Computed values

pyrite-type zinc diselenide [Pa-3] by r2SCAN, harmonic => r2SCAN phonon cutoff frequency ω$_{max}$ 274 1/cm, min. cell-doubling phonon freq. (r2SCAN, imaginary as negative) 53 1/cm, r2SCAN upper-to-lower edge frequency ratio of the lowest phonon band gap (1 if no gap) 1.478